Calculated properties

## α-cristobalite SiO2(101) with 4.9 single silanols per nm², reaction O-Zr(NMe2)3* + N2H4 → O-Zr(NMe2)2(NHNH2)* + HNMe2 (co-reactant's ligand exchange; following O-H* + Zr(NMe2)4 → O-Zr(NMe2)3* + HNMe2; the grafted Zr is bonded to one O and one OH of the surface), 1.63 nm² cell
transition-state theory on r2SCAN+rVV10 results
remark: this method missed its lab check on barriers; a barrierless path may exist; the starting surface has a lower form
log10 of the rate constant of crossing the barrier in s⁻¹ (from the adsorbed state, 100 °C): 5.7
log10 of the rate constant of crossing the barrier in s⁻¹ (from the adsorbed state, 200 °C): 7.3
log10 of the rate constant of crossing the barrier in s⁻¹ (from the adsorbed state, 300 °C): 8.3
log10 of the rate constant of crossing the barrier in s⁻¹ (from the adsorbed state, 400 °C): 9.0

## β-Si3N4(0001) slab with 6.0 NH2 and 6.0 NH surface sites per nm², reaction N-SiBr3* + NH3 → N-SiBr2(NH2)* + HBr (co-reactant's ligand exchange; following N-H* + SiBr4 → N-SiBr3* + HBr; the grafted Si is bonded to one NH of the surface), 1.50 nm² cell
transition-state theory on rev-vdW-DF2//r2SCAN+rVV10 results
remark: r2SCAN+rVV10 missed its lab check on barriers; the products lie above the transition state
log10 of the rate constant of crossing the barrier in s⁻¹ (from the adsorbed state, 300 °C): 9.5
log10 of the rate constant of crossing the barrier in s⁻¹ (from the adsorbed state, 400 °C): 10.2

## germanium (100) surface in the 2×1 reconstruction with one hydrogen atom at each end of every dimer, etch step (*Ge)2(*GeH)Ge(OH) + H2O(g) + NH3(g) → (*Ge)(*GeH)Ge(OH)2 + *GeH + NH3(g) (H2O breaking the Ge-Ge back bond, with NH3 as the proton's relay), 1.28 nm² cell
transition-state theory on rev-vdW-DF2//r2SCAN+rVV10 results
remark: r2SCAN+rVV10 missed its lab check on barriers; a barrierless path may exist
log10 of the rate constant of crossing the barrier in s⁻¹ (from the adsorbed state, 25 °C): -15.8
log10 of the rate constant of crossing the barrier in s⁻¹ (from the adsorbed state, 250 °C): -4.4
log10 of the rate constant of crossing the barrier in s⁻¹ (from the adsorbed state, 600 °C): 1.8